Q: What does r2SCAN meta-GGA give for W$_{\mathrm{i}}$ in W [Im$\bar{3}$m] (tungsten split-interstitial pair centered on an tungsten lattice site, approx. ⟨1-22⟩-oriented) (remark: not checked against measurements)?
A: The formation energy is 10.71 eV.

Task: estimate the HSE06 hybrid DFT result for Ga$_{\mathrm{Sn}}$ in rutile SnO$_{2}$ [P4$_{2}$/mnm] (charge +1, spin 1, about C2v symmetry, nucleus: Sn with 6 O at 2.06 to 2.07 Å, 4.68 Å from the atom with the most spin, mean of 2 alike) (remark: the isotropic part lacks core polarization).
Answer: isotropic ¹¹⁹Sn hyperfine coupling a 6.41 MHz and axial ¹¹⁹Sn hyperfine coupling b (A∥ = a + 2b) 0.15 MHz